Computed values

triclinic RbICl(100) slab in P1̄, d_slab = 9.1 Å; LDA; valence band maximum below the vacuum level 5.53 eV
Ni₂AgIn₂, thin (0001)-oriented layer, ≈10-Å-thick layer with the outermost In substituted by Pd, indices in the ordered crystal's lattice basis; HSEsol+SOC; electronic DOS in a window of about ±0.2 eV centered on the Fermi energy 0.322 states/eV per atom
rhombohedral MnNiSTe in R3m, neutral manganese-on-tellurium antisite (Mn(Te)), calculated in a cell of 28 atoms; r²SCAN (remark: doubtful); electronic DOS in a window of about ±0.4 eV centered on the Fermi energy 0.435 states/eV per atom; DOS spin polarization near EF 46.59 %; total magnetization of the cell 29.92 μB; maximum local spin moment 4.412 μB
trigonal KRhTe₂ in P3̄m1; LDA; directional harmonic mean hole mass ⟨1/mh*⟩⁻¹ 0.599 m_0
PbBi2S4 in R-3m; rVV10 (remark: without LO-TO splitting); top zone-centre optical mode 243 cm⁻¹
trigonal Ti₁₀Sn₇ in P3̄1m, scandium-on-titanium substitution (Sc(Ti)) (14-fold site), 1 of 20 replaced; r²SCAN; cell parameter a 8.222 Å; lattice parameter c 5.606 Å; average distance from the impurity site to the 14 nearest atoms 3.096 Å; change in average atomic volume 1.085 %
Cr2Fe4AlGa in P-4m2; r²SCAN; electronic DOS in a window of about ±0.4 eV centered on the Fermi energy 0.862 states/eV per atom; DOS spin polarization near EF 22.97 %; maximum local spin moment 2.772 μB; excess enthalpy over a mechanical mixture of F4̄3m CrFe₂Al and F4̄3m CrFe₂Ga -1.171 meV per atom
rhombohedral ordered MgSe₀.₅Te₀.₅(112̄0) slab in R3m, d_slab = 6.6 Å; HSE; computed direct band gap 3.250 eV
monoclinic In₄GaAlSb₆ in C2, cadmium-on-indium substitution (Cd(In)) (site 2 of 4), 1 of 12 replaced; r²SCAN; cell parameter a 8.102 Å; cell parameter along the b axis 24.30 Å; lattice parameter c 3.194 Å; average distance from the impurity site to the 6 nearest atoms 3.037 Å; change in average atomic volume -0.416 %
orthorhombic Pb₃TeO₄I₂(010) slab in Amm2, d_slab = 5.7 Å; r²SCAN; surface energy σ 0.40 J/m2
hexagonal ZrAuGa in P6₃mc; optPBE-vdW; electronic DOS in a window of about ±0.2 eV centered on the Fermi energy 0.316 states/eV per atom
tetragonal La₅Cu₄Zn in P4/mmm; r²SCAN+rVV10; cell volume per atom 24.3 A^3/atom
Ti₂InN MAX phase; GGA-PBEsol; electronic DOS in a window of about ±0.4 eV centered on the Fermi energy 0.523 states/eV per atom
cubic MnRh₂Ga(110) slab in Fm3̄m, d_slab = 6.3 Å; GGA-PBEsol; electronic DOS in a window of about ±0.2 eV centered on the Fermi energy 0.849 states/eV per atom; maximum local spin moment 3.832 μB
LaAlGe in P63/mmc, Hf substituting for La (site 1 of 2), 1 in 12; r²SCAN+SOC; electronic DOS in a window of about ±0.4 eV centered on the Fermi energy 0.384 states/eV per atom
triclinic PbSnSe₂ in P1̄, arsenic-on-selenium substitution (As(Se)) (next to 2 Pb and 4 Sn), 1 of 12 replaced; PET-MAD-S 1.6 (machine-learned potential); substitution energy 0.99 eV
rhombohedral BiFeO₃ in R3c, silicon-on-iron substitution (Si(Fe)), 1 of 6 replaced; HSE; computed E_gap (HOMO-LUMO) 1.353 eV; total magnetization of the cell 4 μB; maximum local spin moment 4.127 μB
monoclinic TaCo₂Al₅ in P2/m; HSE; cell volume per atom 14.0 A^3/atom
BaZn2Al5 in Immm, (100) surface, 8.5 Å film; GGA-PBEsol; electronic DOS in a window of about ±0.2 eV centered on the Fermi energy 0.362 states/eV per atom
rhombohedral CaHgBr₂(112̄0) slab in R3̄m, d_slab = 4.1 Å; LDA; surface energy σ 0.26 J/m2
orthorhombic Ba₃SnS₄ in Pmm2; vdW-DF3-opt1; computed largest energy gap near the Fermi level 1.015 eV; computed E_gap (HOMO-LUMO) 1.015 eV
monoclinic ZrSnSe₄ in P2₁/m, nanosheet, 2-layer stack; HSE12s; electron affinity (EA) 5.17 eV
tetragonal Zr₅Ru in P4/mmm, neutral missing ruthenium atom (v(Ru)), calculated in a cell of 24 atoms; r²SCAN+SOC (remark: doubtful: the average over energy may be far from the value at the Fermi level itself, and can even change the other way); electronic DOS in a window of about ±0.4 eV centered on the Fermi energy 1.113 states/eV per atom
hexagonal Nb₂Mn₃Rh in P6₃/mmc, ruthenium-on-rhodium substitution (Ru(Rh)), 1 of 6 replaced; GGA-PBEsol; electronic DOS in a window of about ±0.4 eV centered on the Fermi energy 1.131 states/eV per atom